Computed values

indium gallium oxide (amorphous, 1 In per 1 Ga), O atom (bonded to 1 In and 2 Ga; to 2 In and 2 Ga without the defect; 2.46 Å from the defect) at an O vacancy holding one H (charge +1; as H on metal; the missing O was bonded to 1 In and 2 Ga; nearest metals Ga at 1.9 Å, In at 2.3 Å, Ga at 2.8 Å, In at 3.5 Å and In at 3.6 Å) by r2SCAN meta-GGA (remark: not checked against measurements; a learned potential made the glass; without the cell's charged background, about 0.2 eV higher per unit of positive charge; with the core hole its sign may differ) => O 1s binding energy shift without final-state effects, relative to the O average in the defect-free film -0.06 eV, defect-induced initial-state shift in the O 1s binding energy of the same atom 0.05 eV
calcium fluoride (CaF2) in Fm-3m, No. 225, O-vacancy pair (O_{F}–Vac_{F}), charge-state-specific ground-state geometry by r2SCAN meta-GGA (remark: not checked against measurements) => relaxation volume (charge state -1, electron reservoir at the VBM) 5.9 Å³, ΔV_rel (q = -1, EF = EC) -4.9 Å³
CH2CH2I adsorbed on Mo(110) precovered with 5.3 I per nm², 1.12 nm² cell by rev-vdW-DF2 (remark: the layer rearranges into a higher form than its reference, and a lower one may exist) => d_min(C–Mo), adsorbate C to surface Mo 2.29 angstrom, longest intra-adsorbate C-H bond length 1.12 angstrom, C–C bond length in the adsorbate 1.49 angstrom, carbon–iodine bond length in the adsorbate 2.24 angstrom
first transition state in the aqueous cleavage of the Ge-Ge bond of GeH(OH)2-GeH3 (a cluster model of germanium) by water (helped by NH3), 3 further explicit waters, etchant at 1 mol/L, associative path; at this point: Ge-O forms and H transfer by B3LYP-D4/C-PCM => r(Ge–Ge_leaving) 2.437 angstrom, absolute value of the imaginary frequency 909 cm⁻¹, internuclear distance of the nascent Ge–O bond 2.133 angstrom, entering group–reaction centre–leaving group angle 86 °
SiH3CH3* → CH3* + SiH3* step on a mixed Co/Si-terminated CoSi(100) slab carrying 1.3 co-adsorbed iPr-amd per nm², 1.56 nm² cell, iPr-amd: N,N'-diisopropylacetamidinate by optB88-vdW//rev-vdW-DF2 (remark: not checked against measurements; it may split as it lands) => ΔE of reaction with adsorbates at infinite separation -0.09 eV
NiSi2 in Fm-3m, Au on Ni's site by r2SCAN meta-GGA (remark: not checked against measurements) => dissolution energy of Au with elemental bulk Au and Ni as reference states 2.91 eV
La2O3 glass, reaction La-O + HBr → La-Br + H-O of one molecule with one La-O bond, at one representative 2.41 Å La–O bond, attacked La coordinated by 6 O, leaving O by 4 La at 95°, 98° and 110° to that bond by PBE0-D3(BJ) on r2SCAN+rVV10 geometries (remark: the same calculation in r2SCAN+rVV10 missed its lab check on reaction energies; a learned potential made the glass; other bonds change too; the search is unsure in glasses with a metal; the molecule falls apart with no barrier; the attacked bond doesn't fully break) => ΔE_rxn (vs. free molecule + empty glass, negative = favourable) -1.36 eV
La2Si2O7 glass, reaction La-O + NH3 → La-NH2 + H-O of one molecule with one La-O bond, reactant geometry, molecule beside one La–O bond (2.36 Å) picked for low saddle-point energy, attacked La bound to 7 O, leaving O shared by 3 La, angles of 109° and 110° with this bond by r2SCAN+rVV10 (remark: a learned potential made the glass; other bonds change too) => attacked-La Bader charge 2.19 e, Bader effective charge of the departing O atom -1.33 e, net Bader charge on the reacting molecule's N -1.42 e, partial charge (Bader) on the transferred H 0.46 e
Co substituting for Al at the Σ9 (221)[1-10] symmetric tilt grain boundary in CsCl-type RuAl, one solute atom per 0.80 nm² by r2SCAN meta-GGA (remark: not checked against measurements) => E_seg at the most stable segregation site, relative to a substitutional site in bulk RuAl (negative if bound) -0.19 eV
F-covered Ru(10-10) at a coverage of 2.2 F atoms/nm², starting from the clean surface, reaction HF(g) → F(surface) + 1/2 H2(g), in-plane supercell area: 0.92 nm2 by r2SCAN+rVV10 (remark: this method missed its lab check; not fully relaxed; r2SCAN+rVV10's magnetism here may be an artefact) => mean energy change of the reaction on going from zero to this coverage -0.76 eV
reaction Cu(CH3)* → Cu* + CH3* on Al/Cu-terminated θ-CuAl2(101) by harmonic transition-state theory on r2SCAN+rVV10//rev-vdW-DF2 (remark: the same calculation in rev-vdW-DF2 missed its lab check on barriers) => log10 kf(200 °C) in s⁻¹ 12.1, log10 kf(300 °C) in s⁻¹ 12.2, log10 kf(400 °C) in s⁻¹ 12.3, log10(k_rev/s⁻¹) at 300 °C, per site at unit coverages 9.8
HfF4(-111), reaction Hf(hfac)4* → Hf vacancy + Hf(hfac)4(g) at a top Hf atom (originally bonded to 6 F), 1.78 nm² cell by r2SCAN+rVV10 (remark: not checked against measurements; a state may be metastable) => desorption energy of the etching product 1.58 eV
gas-phase protolysis MoHCp(CO)3 + N2H4 → MoH(NH2NH)(CO)3 + CpH by transition-state theory with Eckart tunneling on PBE0-D3(BJ)//ωB97X-D3(BJ) (remark: the same calculation in ωB97M-V missed its lab check on rates) => common logarithm of the high-pressure limiting rate coefficient in cm³ molecule⁻¹ s⁻¹ at 100 °C -31.5, common logarithm of the high-pressure limiting rate coefficient in cm³ molecule⁻¹ s⁻¹ at 200 °C -28.0, common logarithm of the high-pressure limiting rate coefficient in cm³ molecule⁻¹ s⁻¹ at 300 °C -25.7, common logarithm of the high-pressure limiting rate coefficient in cm³ molecule⁻¹ s⁻¹ at 400 °C -24.0
F/Si(100)-(2×1) with F-Si-Si-F dimers, etch step (*Si)2SnF2 → the surface without it + SnF2(g) (SnF2 leaving; once the site has reacted with 1 F2; Sn in place of the reacting Si atom), lateral cell size: 1.18 nm² by HSE06-D3(BJ)//r2SCAN+rVV10 with a ωB97M-V cluster correction (remark: r2SCAN+rVV10 missed its lab check on desorption; the product is barely a minimum) => energy required to desorb the volatile reaction product 0.86 eV
nickel monoaluminide (NiAl) in Pm-3m, No. 221, Os impurity, element-rich limits at μi = μi(pure element) or where a vacancy formation energy reaches zero, other compounds neglected by RPBE on r2SCAN geometries (remark: the same calculation in r2SCAN missed its lab check; this route is in doubt) => activation energy for Al-vacancy-mediated diffusion at equilibrium under Ni-rich conditions, referenced to the most stable site 2.98 eV, activation energy for Al-vacancy-mediated diffusion at equilibrium under Al-rich conditions, referenced to the most stable site 6.10 eV
aqueous-phase scission of the silicon–oxygen bond in Si(OH)F2-OSiH3 (a molecular model for SiO2) by HF, 2 additional explicit H₂O, etchant at 1 mol L⁻¹, associative reaction path by PBE0-D3(BJ)/SMD//B3LYP-D4 (remark: this method missed its lab check; in ωB97M-V/SMD it lies below a neighboring minimum, so is no barrier from that side) => G(TS2) − G(separated reactants) for H transfer at 25 °C 26.2 kJ/mol